First-principles data

Formula & Space group & Case & Theory & Near-Fermi-level density of states (DOS, window half-width ≈ 0.2 eV) [states/eV per atom] & Total energy per atom referenced to zero strain [meV per atom] & Average in-plane normal stress (+ tensile, − compressive) [GPa] \\
\hline
Ti4HfCN4 & R3m & -2.25% biaxial strain in the (0001) plane, other dimensions held & DFT-LDA & 0.328 & 22.73 & -17.47 \\